First-principles data

Within r2SCAN meta-GGA, HfZrTi$_2$Ni$_4$Si$_4$ [No. 8] is found to have a mean separation ⟨d⟩ between zirconium and its 12 closest neighbors of 2.942 Å.
ZrSc$_7$Si [No. 42] was studied in r2SCAN meta-GGA, where its mean separation ⟨d⟩ between zirconium and its 12 closest neighbors equals 3.133 Å.